Computed values

With r2SCAN, we obtain for an O atom (neighbours Zn at 1.98 Å (which has 4 O), Zn at 2.04 Å (4 O), In at 2.16 Å (4 O), In at 2.17 Å (5 O); 3.47 Å from the defect) at an O vacancy holding one H (charge -1; as H on metal; the missing O was bonded to 1 In, 1 Ga and 1 Zn; nearest metals Ga at 1.7 Å, Zn at 1.9 Å, Zn at 2.9 Å, In at 3.2 Å and In at 3.6 Å) in a-InGaZnO4 (low density, 5.24 g/cc) (remark: such values missed their lab check; a learned potential made the glass; it may ionize in a larger cell; metals trap two of the electrons, and in HSE06 such forms are almost never as stable as charge +1) a ¹⁷O quadrupole coupling constant (C_Q) of 2.65 MHz and an asymmetry η_Q of the quadrupole coupling tensor of 0.68.